{"formula": "Co2CuNi", "sg": "#25", "case": "-3.6% biaxial strain in the (001) plane", "xc": "r2SCAN meta-GGA", "D(E) averaged from about 0.2 eV below to about 0.2 eV above EF [states/eV per atom]": 0.870, "mean carrier speed at the Fermi energy [10⁵ m/s]": 3.082, "DOS spin polarization near EF [%]": -68.99, "maximum local spin moment [Bohr magnetons]": 1.886, "energy relative to the unstrained structure [meV/atom]": 32.92, "direction-averaged in-plane stress σip (positive for tension) [GPa]": -13.68}
{"formula": "ordered Ge0.125Si0.875", "sg": "#146", "case": "-0.5% biaxial strain in the (0001) plane", "xc": "r2SCAN meta-GGA", "remark": "doubtful", "D(E) averaged from about 0.2 eV below to about 0.2 eV above EF [states/eV per atom]": 0.078}
{"formula": "MgCr2S4", "sg": "Fd-3m", "case": "at 5 GPa", "xc": "DFT (PBE)", "cell volume per atom [Å³/atom]": 17.9}
{"formula": "ramsdellite MnO2", "sg": "Pnma", "xc": "DFT (PBE)", "distance from oxygen to the furthest atom in its first coordination sphere [angstrom]": 1.926}
{"formula": "ordered Sr0.5Ca0.5Mg2", "sg": "#186", "xc": "DFT (PBEsol)", "lattice constant a [angstrom]": 6.310, "unit-cell parameter c [angstrom]": 10.10, "mass per unit volume [g/cm³]": 2.146, "mean NN distance [angstrom]": 3.286}
{"formula": "Au5CuSn6", "sg": "#164", "case": "-1.6% biaxial strain in the (0001) plane", "xc": "SevenNet-l3i5 (machine-learned potential)", "energy relative to the unstrained structure [meV/atom]": 2.624, "direction-averaged in-plane stress σip (positive for tension) [GPa]": -1.102}
{"formula": "GeNb2Si5V", "sg": "#107", "xc": "DFT (PBEsol)", "D(E) averaged from about 0.2 eV below to about 0.2 eV above EF [states/eV per atom]": 0.351}
{"formula": "Pt2Se6Sn", "sg": "#164", "case": "+3% biaxial strain in the (0001) plane", "xc": "rev-vdW-DF2", "D(E) averaged from about 0.2 eV below to about 0.2 eV above EF [states/eV per atom]": 0.232, "energy relative to the unstrained structure [meV/atom]": 16.88, "direction-averaged in-plane stress σip (positive for tension) [GPa]": 3.915}